{"compound": "TiNbVW", "space_group": "F-43m, no. 216", "method": "r²SCAN", "Fermi-level DOS projected onto Ti 3d orbitals (per eV per Ti atom)": 0.88, "Fermi-level DOS projected onto Nb 4d orbitals (per eV per Nb atom)": 0.63, "Fermi-level DOS projected onto V 3d orbitals (per eV per V atom)": 1.02, "Fermi-level DOS projected onto W 5d orbitals (per eV per W atom)": 0.39}